First-principles data

Crystal & Space group & System & Functional & Remark & Result \\
\hline
Ca2MgAsSb(1 0 0) slab & Cmc2_1, #36 & slab thickness = 8.8 Å & HSE & - & theoretical E_gap 1.20 eV \\
InBr3 & C2/m, #12 & 2D form, thickness of 2 layers & GW (G0W0 from PBEsol) & - & theoretical E_gap 4.99 eV \\
Rb2MgCdF6(1 1 0) slab & Fm-3m, #225 & slab thickness = 9.0 Å & HSE & - & theoretical direct gap Eg,dir 4.909 eV \\
TiNb2Si6 & C222 & - & PET-OMat-S (machine-learned potential) & - & formation energy -0.54 eV/atom \\
Ru2Rh3Pt4 & C2/m, #12 & - & optB88-vdW & doubtful: it includes the strain energy of another functional's geometry & formation energy -0.01 eV/atom \\
ZrPd3Ge3Si & Pm & neutral Zr vacancy, 32-atom cell & HSE12 & - & density of states N(E) averaged over approximately EF ± 0.4 eV 0.323 states/eV per atom \\
Ti8Ta & I4/mmm, #139 & - & r²SCAN & - & lattice constant a 8.760 Å; unit-cell edge length c 4.091 Å; ρ_calc 5.965 g/cm^3; ⟨dNN⟩ 2.898 Å; shortest interatomic distance d_min 2.894 Å \\
Li2ZnSiSe2Te2 & C2 & - & PET-MAD-S 1.6+D3(BJ) (machine-learned potential) & - & formation energy -0.80 eV/atom \\
Nb3WMo6(0 1 0) slab & P2_1/m, #11 & slab thickness = 4.5 Å & GGA-PBEsol & - & work function 4.47 eV \\
BaSe3(0 0 1) slab & Cmcm, #63 & slab thickness = 11.7 Å & vdW-DF3-opt1 & doubtful: it includes the strain energy of another functional's geometry & surface energy 0.33 J m-2 \\
RuRhAl12 & Amm2, #38 & neutral Rh_Ru defect, relative to the pure elements, supercell of 56 atoms & r²SCAN & - & E_f 0.00 eV \\
SnSi6C2Ge5 & P1, #1 & P_Ge defect (site 1 of 5), on 1 of 10 sublattice sites & r²SCAN & - & substitution energy 0.05 eV \\
Ca2Ir4ZnP3 & P-4m2 & neutral Ca interstitial, 30-atom cell & SG4 & - & density of states N(E) averaged over approximately EF ± 0.4 eV 0.374 states/eV per atom \\
Rh2Zn & I4/mmm & (001) surface, 16.4 Å film & GGA-PBEsol & - & work function 5.23 eV \\
Y3PbC & Pm-3m & Ge substituting for Pb, 1 in 8 & r²SCAN+SOC & - & substitution energy 0.30 eV \\
CdZn2SeTe2 & Cm & As substituting for Te (next to 2 Cd and 2 Zn), 1 in 12 & MACE-MPA-0 (machine-learned potential) & - & substitution energy 0.80 eV \\
Sc6Se2S3(0 1 0) slab & C2/m, #12 & slab thickness = 11.0 Å & DFT-LDA & - & density of states N(E) averaged over approximately EF ± 0.2 eV 0.744 states/eV per atom \\
HfTiIr4Zn2 & P4/mmm, #123 & neutral V_Zn defect (site 1 of 2), supercell of 32 atoms & HSE12s & - & density of states N(E) averaged over approximately EF ± 0.4 eV 0.197 states/eV per atom \\
Cu2InAlO4 & Pmma & neutral Cu-on-In antisite, 32-atom cell & AK13 & - & theoretical largest gap near EF 0.948 eV; theoretical ε(lowest unoccupied) − ε(highest occupied) 0.000 eV \\
TiBrCl & Cm, #8 & - & HSE06+D3 & - & ρ_calc 4.304 g/cm^3; ⟨dNN⟩ 2.484 Å; lattice constant a 5.733 Å; unit-cell parameter b 9.925 Å; unit-cell edge length c 6.858 Å; β angle of the conventional unit cell 104.5 deg \\
LiZn2GaO4 & I-42m, #121 & neutral V_Zn defect, supercell of 32 atoms & r²SCAN & - & mean outward relaxation of the nearest neighbours around the defect 0.247 Å; largest displacement of a host atom 0.256 Å \\
Ta10Ga6C & P-31m & Pb substituting for Ga, 1 in 12 & vdW-DF3-opt2 & doubtful: it includes the strain energy of another functional's geometry & substitution energy 2.26 eV \\
Cs2GeI4 & I4/mmm & (100) surface, 14.5 Å film & HSE & - & ionization energy 5.12 eV \\
YB4 & P4/mbm, #127 & Ag_Y defect, on 1 of 8 sublattice sites & r²SCAN+SOC & - & density of states N(E) averaged over approximately EF ± 0.4 eV 0.127 states/eV per atom \\